r2SCAN run on interstitial H near the interface of HfO2/SiO2 on Si(001), 4.8 Å into the amorphous HfO2 from interface 2, the first interface of SiO2 with HfO2, bonded to 1 O at charge +1, bonded to 3 Hf at charge -1 (remark: one site in one model; the H stays a proton, with its electrons on the stack's own atoms; the same calculation in HSE06 missed its lab check) finished: disproportionation energy U_eff for 2 D^q → D^(q+1) + D^(q−1), q = 0 = -2.61 eV
rev-vdW-DF2 run on the reaction TaCp(NH)* + H* → Ta(NH)* + CpH* on N-terminated ε-TaN(10-11) (remark: this method missed its lab check; the saddle has no imaginary mode on a rigid slab; the surface itself rearranges; the saddle is only one stage's, and another may be higher; DFT didn't follow the whole path; the saddle is mainly another motion than the bond's breaking) finished: ETS − EIS, with the reactants adsorbed separately as the initial state = 3.76 eV
HSE06 run on sinoite (Si2N2O), defect pair of Al replacing Si and Al replacing Si, charge +1, spin 3/2, about C1 symmetry, nucleus: Al with 1 O at 1.68 Å and 3 N at 1.80 to 1.90 Å, part of the defect, 1.86 Å from the atom with the most spin (remark: the isotropic part lacks core polarization) finished: smallest-magnitude principal value of the ²⁷Al hyperfine tensor = -14.6 MHz, ²⁷Al principal hyperfine constant Aii (middle in magnitude) = -15.2 MHz, aluminum-27 A-tensor principal value with the largest magnitude = -15.6 MHz
LAK on r2SCAN geometries run on amorphous Ga-Zn oxide (Ga:Zn = 1:1), O atom (bonded to 2 Ga and 1 Zn; 3.10 Å from the defect) at an O vacancy (charge +2; the missing O was bonded to 2 Ga and 2 Zn; nearest metals Ga at 1.8 Å, Ga at 2.0 Å, Zn at 2.1 Å, Zn at 2.6 Å and Zn at 3.4 Å) (remark: such values missed their lab check; a learned potential made the glass) finished: nuclear quadrupole coupling constant C_Q of ¹⁷O = 4.29 MHz
one-shot HSE06 on r2SCAN+rVV10 orbitals and geometries run on a free-standing (001) film of 6 cation layers cut from α-PbO2-type (Pbcn) GeO2, indexed on a 4.3 × 5.3 × 4.8 Å cell, 2×1 cell, with 2 HF taken up on each face per 46 Å² cell (remark: not checked against measurements; sensitive to the arrangement of H; the k-mesh can miss a band edge) finished: two-surface average ionization energy (IE) = 9.25 eV, χ (mean of both faces) = 5.49 eV, computed electronic band gap (counting any surface states) = 3.77 eV
optB88-vdW on rev-vdW-DF2 geometries run on bare (111)-oriented rhodium surface, ordered monolayer of the phosphonic acid C6H2F5O3P (R-PO(OH)2 → RPO3H* + ½ H2, R = pentafluorophenyl), molecules packed at 3.22 per nm², 2 to a cell (remark: not checked against measurements) finished: ΔE_rxn per molecule (vs uncoated surface + gas, negative if favourable) = -2.09 eV
PBEsol (partly with r2SCAN force constants) + T-matrix and Boltzmann transport run on zinc-blende InP in F-43m, Ni replacing In, within the relaxation time approximation at 300 K, 1 × 10^20 defects per cm^3, each with charge -1 and 2 unpaired electrons, no scattering by free carriers (remark: the same calculation in r2SCAN missed its lab check on dopants that give free carriers; the defect's scattering is probably a little low; leaves out scattering by the defect's spin or reorientation; from a small supercell, whose images affect the defect strongly; sensitive to a small gap between the defect's levels) finished: phonon frequency at 50% cumulative lattice thermal conductivity = 1.3 THz, MFP at the 50% point of the phonon thermal conductivity accumulation function = 110 nm
PBEsol ΔSCF on r2SCAN+rVV10 geometries run on monoclinic HfO2(-111) fluorinated to 18.3 F atoms/nm², surface Hf atom (bonded to 3 O and 4 F, and to O of the adsorbate; 2.1 Å below the adsorbate-free surface's top heavy atom) beside intact adsorbed EtCOOH, at a coverage of 0.76/nm² (remark: its lab check passed, but had no case like this; the surface is metastable, as it has a lower form; its calibration, in a metal, may not carry over; a bond of the surface opens; less sure for a transition metal in a compound) finished: Hf 4f7/2 binding energy (referenced to the vacuum level of the adsorbate-free surface, calibrated to one measured line) = 24.31 eV
LAK on r2SCAN geometries run on amorphous Ga-Zn-O with Ga:Zn = 2:1, O atom (bonded to 2 Ga and 1 Zn at 1.84 to 2.09 Å), defect-free, melt-quenched sample 4 (remark: such values missed their lab check; a learned potential made the glass) finished: nuclear quadrupole coupling constant C_Q of ¹⁷O = 5.38 MHz
HSE06-D3(BJ)//r2SCAN+rVV10 run on H-terminated Si0.75Ge0.25(001)-(2×1) apart from the reaction site, pseudomorphically strained to Si (−1.0%), reaction Cl* + H* → HCl(g) (recombinative desorption) at neighbouring atoms of two dimers in one row (Si-Cl and Ge-H), cell cross-section 2.36 nm² parallel to the surface (remark: r2SCAN+rVV10 missed its lab check on barriers; a lower path may exist; one random arrangement of the alloy; the saddle may be that of another motion) finished: activation barrier = 2.77 eV, Ea,rev (from adsorbed products) = 0.11 eV, overall barrier height, largest energy difference between any state and a later, higher one, counting desorption = 2.92 eV
ωB97X-D3(BJ) run on pre-reactive complex for gas-phase ligand exchange between RuHCl(CO)3 and AlH3 to form RuH2(CO)3 and AlH2Cl, spin-zero state finished: S − S(separated reactants) at 298 K and 1 bar = -159.3 J/(mol K), bond length d_Ru–Al of the additional bond between the two reacting species = 2.47 Å, Mayer bond index of the additional Ru–Al bond joining the two reactants = 0.60, bond length d_H–Al of the additional bond between the two reacting species = 1.86 Å, Mayer bond index of the additional H–Al bond joining the two reactants = 0.36, Hirshfeld partial charge summed over the first reactant's atoms = 0.04 e
rev-vdW-DF2 run on Q³ α-cristobalite SiO2(101) surface (4.9 SiOH nm⁻²), band of the bend of OH bonded to Hf (mixed with the torsion of OH bonded to Si; one mode per cell) at the reacting site after the step Hf-O-H* + ZrCl4 → Hf-O-ZrCl3* + HCl (earlier: HfCl4 binds at O-H and loses Cl as HCl, then H2O replaces the grafted group's Cl with OH, releasing HCl (three times)), cell covering 1.6 square nanometres (remark: such values missed their lab check in r2SCAN+rVV10; the product may have lower forms) finished: harmonic frequency ω = 468 1/cm
LAK on r2SCAN geometries run on a-InGaZnO (In:Ga:Zn = 2:1:2), In atom (bonded to 6 O at 2.07 to 2.30 Å), defect-free, melt-quenched sample 7 (remark: such values missed their lab check, which had only other elements; a learned potential made the glass) finished: C_Q(¹¹⁵In) = -133 MHz
optB88-vdW//rev-vdW-DF2 run on Al(C2H5)3* → Al(C2H5)2* + C2H5* step on a mixed Al/Sc-terminated Al3Sc(111) slab carrying 6.9 co-adsorbed Cl per nm², 1.16 nm² of surface per periodic cell (remark: the same calculation in rev-vdW-DF2 missed its lab check on clean surfaces' barriers; the layer rearranges into a higher form than its reference, and a lower one may exist) finished: transition-state energy relative to the adsorbed reactant = 0.46 eV
PBE0-D3(BJ) on r2SCAN+rVV10 geometries run on amorphous La2O3 network, reaction La-O + H2 → La-H + H-O of one molecule with one La-O bond, attack at the La of one LaO5 unit, on a typical 2.31 Å bond whose leaving O is shared by 4 La at 98°, 103° and 124° to it (remark: barely checked against measurements; a learned potential made the glass; other bonds change too; probably about 0.2 eV too low, to judge by coupled cluster on molecules; the search is unsure in glasses with a metal; the attacked bond doesn't fully break) finished: transition state energy ETS (referenced to the free gas and pristine glass) = 0.69 eV, activation energy Ea from the lowest-energy pre-reaction state at the bond = 0.16 eV
PBEsol on r2SCAN+rVV10 geometries run on parallel-plate capacitor of wurtzite-type Al0.67Sc0.33N(0001) with both Pt(111) plates grounded, 8 cation planes thick, ordered alloy with zigzag chains of the rarer cation, fcc Pt strained to fit the film, abrupt single-domain model, with Sc in place of all the outermost cations at its top interface (remark: not checked against measurements; a band edge may be pinned at the Fermi level) finished: shift in the average of the top and bottom electron barriers on switching the polarization from down to up = 0.29 eV